Calculated properties

With transition-state theory on optB88-vdW//r2SCAN+rVV10, we obtain for MoOCl4 adsorbed on a full inhibitor layer of (dimethylamino)trimethylsilane (bound by SiMe3(NMe2) + H* → SiC3H9* + C2H7N; 2.8 per nm²) on amorphous SiO2 with 4.1×10¹⁴ OH/cm² (1.45 nm² periodic slab, gas held at 10 Pa) (remark: not checked against measurements; one patch of a glass that a learned potential made; the slab has a lower form; with estimated vibrations) a log10 of the equilibrium fractional coverage by the intact molecule, ignoring reactions (400 °C) of -8.5.